Cu2CdGeTe3Se [Cm, monoclinic] was studied in DFT-r2SCAN, where its incompressibility equals 54 GPa. Ba4InSbO8 [Cmmm, orthorhombic] was studied in DFT-r2SCAN, where its incompressibility equals 105 GPa. Within r2SCAN+rVV10, SrZn2Te3 [Cc, monoclinic] is found to have an incompressibility of 36 GPa. Ca2BiFeS5 [Pnma, orthorhombic] was studied in r2SCAN+rVV10, where its incompressibility equals 44 GPa.